Task: estimate the r²SCAN+rVV10 result for the reaction SiH3* + H* → SiH2* + H2(g) (elimination from an adsorbed fragment; the group's H leaves with the other site's H) at the two atoms of one dimer (Si-SiH3 and Si-H) on otherwise H-covered Si(001)-2×1 (2.36 nm² cell) (remark: the path's product lies well above the lowest).
Answer: zero-point correction to the reaction energy (to the separated products) -0.20 eV